Simulation summary

Q: What does r2SCAN give for the neutral Mo vacancy (Vac_Mo) in V3Mo (Fm-3m) (32-atom supercell)?
A: The density of electronic states g(E) within roughly 0.4 eV on either side of the Fermi level is 1.335 states/eV per atom.

Task: estimate the PBEsol+SOC result for rhombohedral DyOF(0001) (thickness t = 12.6 Å).
Answer: E_surf 1.09 J/m²

Task: estimate the r2SCAN+D3(BJ) result for a substitutional W impurity at the Mo site (W_Mo) in A15 Mo3Ge (doped with 4.17% tungsten).
Answer: density of electronic states g(E) within roughly 0.4 eV on either side of the Fermi level 0.473 states/eV per atom

Task: estimate the HSE06 result for VRuNiGa(100) (I-4m2) (thickness t = 7.6 Å).
Answer: density of electronic states g(E) within roughly 0.2 eV on either side of the Fermi level 0.449 states/eV per atom

Task: estimate the r2SCAN+D4 result for Ba2AgSbO6 (I4/m).
Answer: average volume per atom 14.5 Å³/atom

Task: estimate the PBEsol result for NbV7W6 (Pm).
Answer: density of electronic states g(E) within roughly 0.4 eV on either side of the Fermi level 0.975 states/eV per atom and ΔH_mix relative to V4W3 (R-3m) and Nb4W3 (R-3m) 13.04 meV atom⁻¹

Q: What does PBEsol give for Bi substituting for Ga in Ga2Se2Te (I41md) (1 in 16)?
A: The computed largest energy gap near the Fermi level is 1.279 eV and the computed HOMO-LUMO gap is 1.279 eV.

Task: estimate the HSEsol result for Ti2NiAl(100) (I4/mmm) (thickness t = 4.1 Å).
Answer: E_vac − E_F 4.16 eV

Task: estimate the HSE06 result for a substitutional Au impurity at the Al site (Au_Al) (site 1 of 3) in WAl5 (P6322) (on 1 of 30 sublattice sites).
Answer: substitutional energy 1.07 eV

Task: estimate the r2SCAN result for Mg2C3(010) (C2/m) (thickness t = 14.0 Å).
Answer: E_vac − E_VBM 4.24 eV

Task: estimate the HSE06 result for Ca4IrZn(001) (C2/c) (thickness t = 11.0 Å).
Answer: E_vac − E_F 2.90 eV

Task: estimate the r2SCAN result for a neutral Zr antisite on the Pt site (Zr_Pt) (site 1 of 4) in Zr2MnPt9 (P4/mmm) (24-atom supercell).
Answer: average displacement of first-nearest-neighbor atoms away from the defect site 0.002 angstrom and maximum host-atom displacement 0.058 angstrom

Task: estimate the vdW-DF-cx result for D022 TiAl3.
Answer: density of electronic states g(E) within roughly 0.4 eV on either side of the Fermi level 0.453 states/eV per atom

Q: What does B1WC give for CrF5 (Pbcm)?
A: The computed HOMO-LUMO gap is 2.311 eV and the maximum spin magnetic moment on a single atom is 0.981 Bohr magnetons.

Q: What does r2SCAN give for AgCoF4(010) (Cmmm) (thickness t = 3.6 Å) (remark: not the ground state)?
A: The net spin moment is 0.67 μB per atom.

Q: What does PET-MAD-S 1.6 (machine-learned potential) give for Al2B2PSbAs2 (P1)?
A: The average volume per atom is 18.7 Å³/atom.